Simulation summary

HSE06 on r²SCAN geometries predicts that a Ga atom (bonded to 5 O; 3.53 Å from the defect) at an O vacancy holding one H (charge +1; as H on metal; the missing O was bonded to 1 In and 2 Ga; nearest metals Ga at 1.7 Å, In at 2.2 Å, Ga at 2.5 Å, Zn at 3.0 Å and Ga at 3.5 Å) in amorphous InGaZnO4 with a low mass density of 5.53 g cm⁻³ (remark: such values missed their lab check; a learned potential made the glass) has a quadrupole coupling C_Q of ⁷¹Ga of -25.6 MHz.

LAK on r²SCAN geometries gives a Ga atom (bonded to 4 O; 3.67 Å from the defect) at interstitial H (charge -1; as H on metal; nearest metals Ga at 1.6 Å, Zn at 2.4 Å, Ga at 3.0 Å, Ga at 3.2 Å and Zn at 3.3 Å) in amorphous GaZnO_x (Ga/Zn = 1/1) (remark: such values missed their lab check; a learned potential made the glass; usually not the lowest form at this charge) a quadrupole coupling C_Q of ⁷¹Ga of 24.6 MHz.